## Sc<sub>4</sub>C<sub>2</sub>F<sub>3</sub>, ultrathin sheet
DFT-HSE06 results
electronic density of states near the Fermi level (within about 0.4 eV): 0.253 states/eV per atom

## Co5Cu2 (space group P3m1), Pt substituting for Co (site 10 of 10), 10% Pt
DFT (LDA) results
electronic density of states near the Fermi level (within about 0.4 eV): 0.887 states/eV per atom
spin polarisation near the Fermi level: -34.49 %
total magnetic moment per cell: 13.76 Bohr magnetons
largest single-site spin moment (m<sub>max</sub>): 1.558 Bohr magnetons

## Zr<sub>8</sub>IrPt<sub>15</sub>Ag<sub>8</sub> (space group I-4m2, #119)
optB88-vdW results
electronic density of states near the Fermi level (within about 0.4 eV): 0.374 states/eV per atom

## MgVGaO₄ (space group Imma), Ni_V, site fraction 1/4
WC results
electronic density of states near the Fermi level (within about 0.4 eV): 0.320 states/eV per atom
spin polarisation near the Fermi level: 93.74 %
total magnetic moment per cell: 6.986 Bohr magnetons
largest single-site spin moment (m<sub>max</sub>): 1.600 Bohr magnetons

## Ca<sub>2</sub>MgPt<sub>4</sub>Al<sub>3</sub> (space group P-4m2, #115), Cd<sub>Mg</sub>, 1 in 4
DFT-HSE06 results
electronic density of states near the Fermi level (within about 0.4 eV): 0.332 states/eV per atom

## La3Y3ScSe8 (space group R-3m), neutral Y-on-La antisite, 30-atom cell
DFT-HSE06 results
electronic density of states near the Fermi level (within about 0.4 eV): 0.411 states/eV per atom

## A15 Mo3Ge (space group Pm-3n)
r2SCAN+SOC results
electronic density of states near the Fermi level (within about 0.4 eV): 0.482 states/eV per atom

## Pd<sub>2</sub>Si (space group P31m, #157), Pt<sub>Pd</sub> (4-fold site), 1 in 18
DFT-HSE06 results
electronic density of states near the Fermi level (within about 0.4 eV): 0.173 states/eV per atom

## BaAg2Sn2 (space group Fmmm)
DFT-HSE06 results
electronic density of states near the Fermi level (within about 0.4 eV): 0.341 states/eV per atom

## Pd<sub>3</sub>Ni (space group P4/mmm, #123), neutral Pd<sub>Ni</sub>, 32-atom cell
DFT-r2SCAN results
electronic density of states near the Fermi level (within about 0.4 eV): 1.031 states/eV per atom
spin polarisation near the Fermi level: -47.78 %
total magnetic moment per cell: 14.53 Bohr magnetons
largest single-site spin moment (m<sub>max</sub>): 1.115 Bohr magnetons

## TaNiGe (space group Pnma)
HSEsol results
electronic density of states near the Fermi level (within about 0.4 eV): 0.369 states/eV per atom

## MoZn<sub>6</sub> (space group Fm-3m, #225), Cu<sub>Zn</sub>, 1 in 24
vdW-DF3-opt1 results
electronic density of states near the Fermi level (within about 0.4 eV): 0.706 states/eV per atom

## Hf<sub>3</sub>Te<sub>2</sub> (space group I4/mmm, #139), Re<sub>Hf</sub> (10-fold site), 1 in 15
DFT-HSE06 results
electronic density of states near the Fermi level (within about 0.4 eV): 0.315 states/eV per atom

## Fe4Co4Pt (space group Imm2)
DFT-HSE06 results
electronic density of states near the Fermi level (within about 0.4 eV): 0.353 states/eV per atom
spin polarisation near the Fermi level: -47.18 %
largest single-site spin moment (m<sub>max</sub>): 3.188 Bohr magnetons

## Ti<sub>6</sub>CSb<sub>2</sub> (space group P-62m, #189)
optPBE-vdW results
electronic density of states near the Fermi level (within about 0.4 eV): 0.912 states/eV per atom

## omega-WB<sub>2</sub>, Co<sub>W</sub>, 1 in 16
r2SCAN+rVV10 results
electronic density of states near the Fermi level (within about 0.4 eV): 0.278 states/eV per atom

## TiSi2-type TiGe<sub>2</sub>
TPSS results
electronic density of states near the Fermi level (within about 0.4 eV): 0.378 states/eV per atom

## Ge-I
vdW-DF2 results
electronic density of states near the Fermi level (within about 0.4 eV): 0.059 states/eV per atom

## MgZr2As2 (space group P4/mbm)
HSE12 results
electronic density of states near the Fermi level (within about 0.4 eV): 0.244 states/eV per atom

## Nb<sub>2</sub>MoReSe<sub>8</sub> (space group Pmm2, #25)
MS-B86bl results
electronic density of states near the Fermi level (within about 0.4 eV): 0.472 states/eV per atom

## Cu₆NbWTe₈ (space group P4̄m2), Nb_Te⁰ (next to 3 Cu and 1 Nb), supercell size: 32 atoms
DFT-r2SCAN results
electronic density of states near the Fermi level (within about 0.4 eV): 0.442 states/eV per atom

## ordered Ba<sub>2.5</sub>Sr<sub>2.5</sub>Mg (space group C2/m, #12), Sc<sub>Sr</sub> (13-fold site), 1 in 15
DFT-r2SCAN results
electronic density of states near the Fermi level (within about 0.4 eV): 1.357 states/eV per atom

## Sc<sub>4</sub>PSe<sub>2</sub>S (space group P2/m, #10), Cl<sub>S</sub>, 1 in 4
TASK results
electronic density of states near the Fermi level (within about 0.4 eV): 0.446 states/eV per atom

## Mo<sub>4</sub>AlGeC<sub>2</sub> (space group P-6m2, #187), Ga<sub>Ge</sub>, 1 in 4
r2SCAN-L results
electronic density of states near the Fermi level (within about 0.4 eV): 0.595 states/eV per atom